First-principles data

AlF3(01-12) on δ-NbN(100) was studied in r²SCAN+rVV10 (remark: an idealized interface; this method failed its lab check), where its inverse interface capacitance (electronic response only) equals 2.0 m²/F and its added EOT (electronic response only) equals 0.7 Å.
Within HSE06, interstitially incorporated F at the TiSi2(311)/Si(111) interface, TiSi2 in the C54 phase (1.3×10¹⁴ per cm²) (remark: another sort of site lies lower; the contact is strongly strained; an idealized interface; the same calculation in r2SCAN failed its lab check) is found to have a dopant segregation energy (interface minus Si bulk) of -1.38 eV, a segregation energy E_seg referenced to C54-TiSi2 bulk (negative = favors interface) of -2.26 eV and a dopant partitioning energy, C54-TiSi2 relative to Si of 0.89 eV.
crystalline MoZrC2 on amorphous ZrO2 with 2 O/nm² between them was studied in r²SCAN with HSE06 band edges (remark: a learned potential made the glass; doubtful), where its Schottky barrier Φp equals 4.113 eV.
P6/mmm Li3N(10-10) on P4/n SrBr2(100) was studied in r²SCAN+rVV10, where its interface separation energy equals 0.45 J/m2, its minimum interfacial distance equals 2.42 Å and its dipole-induced potential shift at the interface equals -0.12 eV.
Within r²SCAN+rVV10 with HSE06 band edges, the TaN(100)/1L h-BN junction is found to have a Schottky barrier Φn of 1.337 eV and a Schottky barrier Φp of 4.284 eV.
V3Pd on GaN(000-1) was studied in r²SCAN with HSE06 band edges (remark: this method failed its lab check), where its Schottky barrier Φn equals 1.11 eV and its Schottky barrier Φp equals 2.04 eV.
Within r²SCAN+rVV10, P63/mmc PtSn(10-11) on Immm Ti3B4(001) is found to have an interface separation energy of 3.84 J/m2, a minimum interfacial distance of 2.24 Å and a work function difference (film minus the substrate) of 1.06 eV.
a CaSnF6(01-12)/LiNbO2(0001) junction was studied in r²SCAN+rVV10 with HSE06 band edges, where its valence-band edge of the film above that of the substrate equals -6.45 eV and its conduction-band edge of the film above that of the substrate equals -0.84 eV.